Formula, Symmetry, measured, Method, Remark, Result
La3In4Cl, I4/mcm, -, r2SCAN+rVV10, doubtful: it includes the strain energy of another functional's geometry, ΔEf -1.10 eV per atom
NdCoIn3, Pnma, -, DFT-PBE, -, volume 22.8 Å³/atom
trigonal PbCdSeTe, "P3m1, trigonal", -, DFT-PBE, -, ΔEf -0.39 eV per atom
trigonal magnesium phosphide, "P-3m1, trigonal", Mg3P2 (Ia-3): band gap 1.6 eV (approximate value), DFT (LDA), -, calculated band gap 1.13 eV